{"formula": "the gas-phase reaction SiCl2I2 → SiCl2I + I", "xc": "optB88-vdW//PBE0-D3(BJ)", "ΔH_298K of reaction [kJ mol⁻¹]": 266.7}
{"formula": "amorphous Al2O3 with 7.2×10¹⁴ OH/cm²", "case": "reaction AcOH → OAc* + H* (by O-H scission; AcOH = acetic acid), simulation cell cross-section 1.11 nm²", "xc": "optB88-vdW//r2SCAN+rVV10", "remark": "r2SCAN+rVV10 missed its lab check on barriers; one patch of a glass that a learned potential made; the slab has a lower form", "ETS relative to the separated reactants [eV]": -1.09}
{"formula": "reaction GeH2(NH3)(g) → GeH(NH3)(g) + H(g)", "xc": "r2SCAN-D4//ωB97X-D3(BJ)", "remark": "not checked against measurements", "ΔE_diss(0 K) [eV]": 2.93}
{"formula": "amorphous WO3 with 4.1 OH per nm² (a model of tungsten's native oxide), carrying the product of Mo(CO)6 → Mo(CO)5* + CO", "case": "reaction Mo(CO)5* + H2 → Mo(CO)5(H2) (which leaves the surface), simulation cell cross-section 1.46 nm²", "xc": "r2SCAN+rVV10", "remark": "one patch of a glass that a learned potential made; the precursor's own reaction is doubtful", "Bader charge of the reacting O atom at the transition state [e]": -0.92, "Bader charge of the reacting Mo atom at the transition state [e]": 1.42}
{"formula": "CCHCHCHCHO* + O* -> CCHCHCHCO* + OH* on Rh (211)", "xc": "harmonic transition-state theory on optB88-vdW//rev-vdW-DF2", "remark": "the same calculation in rev-vdW-DF2 missed its lab check on barriers", "log₁₀(k1/s⁻¹), forward step, per site with θ = 1 for each adsorbed reactant, T = 200 °C": -1.8, "log₁₀(k1/s⁻¹), forward step, per site with θ = 1 for each adsorbed reactant, T = 300 °C": 0.8, "log₁₀(k1/s⁻¹), forward step, per site with θ = 1 for each adsorbed reactant, T = 400 °C": 2.6, "300 °C reverse rate constant per site at unit coverages, log10(k/s⁻¹)": -3.1}
{"formula": "an O vacancy in amorphous In-Zn oxide (In:Zn = 1:2)", "case": "156-atom sample no. 1, Fermi level at the conduction band minimum, against ½O2", "xc": "r2SCAN meta-GGA", "remark": "a learned potential made the glass; not checked against measurements", "formation energy at the most stable site in charge state +2 [eV]": 1.33, "formation energy at the most stable site in charge state 0 [eV]": 2.84}
{"formula": "low-density amorphous structure of InGaZnO4 at 5.24 grams per cubic centimetre", "case": "Zn atom (bonded to 4 O; 2.80 Å from the defect) at interstitial H (charge +1; as a hydroxyl; nearest metals Zn at 2.4 Å, In at 2.6 Å, Zn at 2.6 Å, Zn at 2.8 Å and In at 2.9 Å)", "xc": "r2SCAN meta-GGA", "remark": "not checked against measurements; a learned potential made the glass; without the cell's charged background, about 0.2 eV higher per unit of positive charge; with the core hole its sign may differ", "ΔEB(Zn 1s, initial state) with respect to the pristine-film Zn average [eV]": 0.08, "initial-state Zn 1s core-level binding energy shift relative to the same atom in the defect-free structure [eV]": 0.17}
{"formula": "freestanding (110)-oriented tetragonal HfO2 (P42/nmc) thin film with a thickness of 7 cation layers", "case": "pristine surface, fixed symmetry, indexed using lattice parameters 3.6, 3.6 and 5.2 Å", "xc": "r2SCAN+rVV10", "remark": "not checked against measurements; keeps its phase only while its symmetry is held", "surface formation energy (mean of both faces) [J/m²]": 2.22, "energy measured from that of the bulk P21/c monoclinic structure [meV per cation]": 643.0, "ΔE above the lowest-energy configuration found for the same film [meV per cation]": 171, "unsigned vacuum potential jump ΔV_vac between opposite faces [eV]": 0.00}
{"formula": "hydroxylated (101) surface of α-cristobalite SiO2, 4.9 OH nm⁻², all single silanols", "case": "reaction O-SiMe2(NMe2)* + MeOH → O-SiMe2(OMe)* + HNMe2 (co-reactant's ligand exchange; following O-H* + SiMe2(NMe2)2 → O-SiMe2(NMe2)* + HNMe2; the grafted Si is bonded to one O of the surface), periodic surface cell, 1.63 nm²", "xc": "rev-vdW-DF2//r2SCAN+rVV10", "remark": "not checked against measurements; includes a rearrangement after desorption; the by-product is still bonded", "energy of desorption of the gaseous product [eV]": -0.65}
{"formula": "polar Pca2₁ phase of HfO2 with 3.12 cat.% La and 3.12 cat.% Ta", "case": "fully relaxed Hf30LaTaO64 supercell, one special quasi-random structure", "xc": "r2SCAN+rVV10", "volumetric mass density [g/cc]": 10.398, "effective polar vibrational mode frequency [1/cm]": 304}
{"formula": "ScAl7N8", "sg": "Cm", "case": "Si on Sc's site, an ordered alloy", "xc": "DD-RSH-CAM", "remark": "a further charge may be stable; this method missed its lab check", "highest stable defect charge state [e]": 1, "minimum stable charge state [e]": 0.00}
{"formula": "gaseous SiH2(NMe3)", "case": "name: dihydrido(trimethylamine)silicon", "xc": "r2SCAN-D4//ωB97X-D3(BJ)", "remark": "not checked against measurements; the ion is at best metastable; a dipole-bound anion wouldn't show in this basis", "EA (adiabatic, anion made up of loosely associated fragments) [eV]": 0.07}
{"formula": "perovskite SrTiO3 with 4 Zr for Ti in 8 formula units", "case": "one quasi-random cell, stress-free, space group Cc, pseudocubic axes a ≤ b ≤ c", "xc": "GGA-PBEsol", "remark": "not checked against measurements", "unit-cell edge length a [angstrom]": 3.981, "cell parameter along the b axis [angstrom]": 4.009, "cell length c [angstrom]": 4.009, "volume per formula unit [Å^3]": 63.97, "average M–X–M angle between connected octahedra [deg]": 161.8, "maximum deviation of the cell angles from 90° [deg]": 0.1}
{"formula": "the aqueous cleavage of the Si-O bond of Si(OSiH3)2(OH)-OSiH3 (a cluster model of SiO2) by HF2⁻", "case": "3 further explicit waters, etchant at 1 mol/L, associative path", "xc": "r2SCAN-D4/SMD//B3LYP-D4", "remark": "this method missed its lab check", "free energy of the pre-reaction complex with respect to the isolated reactants at 25 °C [kJ mol⁻¹]": 14.9, "ΔG‡(TS1) relative to separated reactants (Si–F formation + 2 H transfers, 25 °C) [kJ mol⁻¹]": 37.5, "ΔG(INT1, adduct) at 25 °C relative to separated reactants [kJ mol⁻¹]": 25.6, "relative Gibbs energy of TS2 (hydrogen transfer, 25 °C, separated reactants as zero) [kJ mol⁻¹]": 33.5, "ΔG(IM2) relative to isolated reactants (adduct, T = 25 °C) [kJ mol⁻¹]": 30.5, "ΔG(TS3, Si–O cleavage) vs. separated reactants at 25 °C [kJ mol⁻¹]": 40.4}
{"formula": "SiHI2* → SiHI* + I* on the Si-terminated Mo3Si(110) surface", "xc": "RPBE//rev-vdW-DF2", "activation energy from the adsorbed reactant [eV]": 0.23}
{"formula": "Br adsorbed on clean Cu(100), coverage 3.9 nm⁻²", "case": "removal of one surface atom as CuBr(g), 1.01 nm^2 surface supercell", "xc": "RPBE//r2SCAN+rVV10", "remark": "not checked against measurements; an upper bound", "lowest-energy removal cost among the sites examined, any ligands taken off the surface [eV]": 2.88}